PBEsol gives ordered ZnS0.5Se0.5 (P3m1) ((0001) biaxial strain, ε = -2.4%) a mean atomic volume of 20.1 Å³/atom.
LDA gives Ru4Cu3Al3 (C2/m) ((001) biaxial strain, ε = +3%) a mean density of states in a window of roughly ±0.2 eV centred on E_F of 0.852 states/eV per atom.
HSEsol predicts that rhombohedral Al4C3 (+2% [0001] uniaxial strain) has a calculated minimum direct energy gap of 2.887 eV.
PBEsol gives TiVCN (R3m) a mean density of states in a window of roughly ±0.2 eV centred on E_F of 0.408 states/eV per atom and an average Fermi velocity of 4.424 10⁵ m/s.
PBE gives La3ScGe3 (P-6m2) a formation energy from the elements of -0.71 eV atom⁻¹.
r²SCAN gives Hf2Ti5N7 (C2/m) (C2/m ordering, 52% unlike pairs) a mean density of states in a window of roughly ±0.4 eV centred on E_F of 0.411 states/eV per atom.
HSE06 gives a nanosheet of PbSe (biaxially strained in plane by +2%) an EA of 3.07 eV.
In experiments on MoS2 (P63/mmc), the electron mass is 0.85 m_e (approximate, electron-doped surface layer, density of order 1e13 cm-2, ARPES). PBE+D3(BJ) gives 3R-MoS2 (R3m) (+2.4% uniaxial strain along [11-20]) (remark: doubtful) an electron effective mass of 0.68 m_e.
HSEsol predicts that LaPb2NbO6 (Pmm2) has a calculated minimum direct energy gap of 2.961 eV.
AM05 predicts that Ti2AlCu (P4mm) (on the lattice of Ti2CoCu) has a mean density of states in a window of roughly ±0.2 eV centred on E_F of 0.890 states/eV per atom and an average Fermi velocity of 2.698 10⁵ m/s.
PBE gives Hf4CN3 (C2/m) (input structure: variant 2 in space group C2/m) a mean density of states in a window of roughly ±0.4 eV centred on E_F of 0.248 states/eV per atom.
PBEsol gives Ir2GeSi (P21/m) a crystal density of 13.64 g cm⁻³, a mean nearest-neighbor separation of 2.432 angstrom, an a of 5.529 angstrom, a cell length b of 3.415 angstrom, a lattice parameter c of 6.256 angstrom and a ∠(a, c) of the conventional cell of 90.06 °.
vdW-DF-cx gives Ru8GeSi7 (R3) (remark: doubtful: it includes the strain energy of another functional's geometry) a formation energy from the elements of -0.57 eV atom⁻¹.
PBEsol gives hexagonal CdSe (+2% [0001] uniaxial strain) (remark: without LO-TO splitting) a highest-frequency Γ mode without LO–TO splitting of 181 cm^-1.
PET-OMAD-S (machine-learned potential) gives Li3W4O12 (Im-3m) (remark: without LO-TO splitting) a highest-frequency Γ mode without LO–TO splitting of 880 cm^-1.
PBEsol gives Ba2PbSnO6 (P4/mmm) ((001) biaxial strain, ε = +1%) a strain energy per atom of 2.406 meV per atom and a mean in-plane normal stress in the tension-positive convention of 2.741 GPa.
PBE predicts that Nb3Ru6Co2Ni (Pmm2) (P = 8 GPa) has a mean density of states in a window of roughly ±0.4 eV centred on E_F of 0.976 states/eV per atom.
PBEsol gives PbSnSSe (P4/mmm) a mean atomic volume of 26.1 Å³/atom.
PET-OMat-S (machine-learned potential) gives Na2TlIn (F-43m) a bulk modulus K of 16 GPa.
PET-OMAD-S (machine-learned potential) gives WTeO6 (Fm-3m) a mean atomic volume of 14.1 Å³/atom.
r²SCAN predicts that ordered Mg0.5Zn0.5GeO3 (R3) (remark: doubtful) has a m_h* (harmonic average over directions) of 2.221 m_e.
PBE gives ordered Hf0.5Ti0.5O2 (P-4m2) (in the HfSnO4 lattice) a mean nearest-neighbor separation of 2.007 angstrom and an average of the 4 shortest interatomic distances from the Ti site of 1.983 angstrom.
PBEsol predicts that CoAg (R-3m) (AFM, alternating (11-20) planes) has a net spin moment of 0.00 μB/atom.
r²SCAN predicts that Sr2TiFeO6 (Fm-3m) (+1.5% [110] uniaxial strain) (remark: doubtful) has a net spin moment of 0.40 μB/atom.